When the ligand transfer F* + Htfac → tfac* + HF (tfac = trifluoroacetylacetonate), which hands tfac to a top Hf atom (originally bonded to 5 F and 3 O) on surface-fluorinated monoclinic HfO2(-111) (F coverage: 18.3 atoms/nm²) (1.31 nm² cell) is calculated with HSE06-D3(BJ)//r2SCAN+rVV10 (remark: not checked against measurements; the starting site has a lower form; the surface is metastable, as it has a lower form), the adsorption energy E_ads prior to reaction, with negative values for exothermic adsorption is -1.03 eV, the reaction energy ΔE = E(separated products) − E(separated reactants) is -0.40 eV and the ΔE from separated reactants to adsorbed products, prior to desorption is 0.53 eV.

We ran DFT-HSE06 on In on Hf's site near the interface of amorphous HfO2 on amorphous InGa3Zn2O8 (0.6 Å into the amorphous HfO2 from interface 2, at a site bonded to 6 O, Fermi level at the VBM of amorphous InGa3Zn2O8, against tetragonal In and hcp Hf) (remark: one site in one model; includes a wider rearrangement of the stack; not converged with the cell's size; a hybrid's energy for a metal is a doubtful reference; not checked against measurements) and found that its E_f (q = +1) is 5.35 eV.